First-principles data

r²SCAN+rVV10 gives 151Eu Mössbauer spectroscopy of EuCs$_{2}$Cl$_{5}$ (Pnma, no. 62) a δ(Eu) relative to EuF$_{3}$ of 0.6 mm/s.

r²SCAN+rVV10 predicts that 151Eu Mössbauer spectroscopy of CH$_{4}$EuNaO$_{7}$P$_{2}$ (P2$_{1}$/c, no. 14) has a δ(Eu) relative to EuF$_{3}$ of 1.2 mm/s.

DFT-r2SCAN predicts that 151Eu Mössbauer spectroscopy of EuSrNa$_{2}$F$_{8}$ (I$\bar{4}$m2, no. 119) has a δ(Eu) relative to EuF$_{3}$ of 8.6 mm/s.

DFT-r2SCAN gives the 151Eu Mössbauer spectrum of EuAg2Al3 (P6/mmm) a δ(Eu) relative to EuF$_{3}$ of -9.2 mm/s, a quadrupole coupling eQV_zz at the Eu site of 8.72 mm/s, a principal component of the electric field gradient at the europium site of 6.94 ×10²¹ V/m² and an EFG asymmetry parameter η at the Eu site of 0.00.

DFT-r2SCAN predicts that 151Eu Mössbauer spectroscopy of perovskite MnEuO$_{3}$ has a δ(Eu) relative to EuF$_{3}$ of -4.3 mm/s.

DFT-r2SCAN gives 151Eu Mössbauer spectroscopy of Pt$_{2}$EuNaP$_{2}$ (P6$_{3}$/mmc, no. 194) a δ(Eu) relative to EuF$_{3}$ of -7.7 mm/s, a quadrupole coupling eQV_zz at the Eu site of -3.12 mm/s, a principal component of the electric field gradient at the europium site of -2.49 ×10²¹ V/m² and an EFG asymmetry parameter η at the Eu site of 0.00.

DFT-r2SCAN predicts that 151Eu Mössbauer spectroscopy of ZnEuIO$_{6}$ (P312, no. 149) has a δ(Eu) relative to EuF$_{3}$ of 0.5 mm/s.

DFT-r2SCAN predicts that 151Eu Mössbauer spectroscopy of Co$_{9}$EuSi$_{2}$ (I4$_{1}$/amd, no. 141) has a δ(Eu) relative to EuF$_{3}$ of -3.1 mm/s, a quadrupole coupling eQV_zz at the Eu site of 1.87 mm/s, a principal component of the electric field gradient at the europium site of 1.49 ×10²¹ V/m² and an EFG asymmetry parameter η at the Eu site of 0.00.

DFT-r2SCAN predicts that the 151Eu Mössbauer spectrum of KEuP4O12 (P21/c) has a δ(Eu) relative to EuF$_{3}$ of 1.6 mm/s.

r²SCAN+rVV10 gives the 151Eu Mössbauer spectrum of EuYbInS4 (Pnma) a δ(Eu) relative to EuF$_{3}$ of -6.8 mm/s, a quadrupole coupling eQV_zz at the Eu site of 2.47 mm/s, a principal component of the electric field gradient at the europium site of 1.96 ×10²¹ V/m² and an EFG asymmetry parameter η at the Eu site of 0.54.

DFT-r2SCAN predicts that 151Eu Mössbauer spectroscopy of EuAt$_{2}$·2H$_{2}$O (C2/c, no. 15) has a δ(Eu) relative to EuF$_{3}$ of -15.3 mm/s, a quadrupole coupling eQV_zz at the Eu site of 16.27 mm/s, a principal component of the electric field gradient at the europium site of 12.9 ×10²¹ V/m² and an EFG asymmetry parameter η at the Eu site of 0.62.

r²SCAN+rVV10 gives 151Eu Mössbauer spectroscopy of EuRbAsS$_{3}$ (P2$_{1}$/c, no. 14) a δ(Eu) relative to EuF$_{3}$ of -12.1 mm/s, a quadrupole coupling eQV_zz at the Eu site of 10.81 mm/s, a principal component of the electric field gradient at the europium site of 8.60 ×10²¹ V/m² and an EFG asymmetry parameter η at the Eu site of 0.70.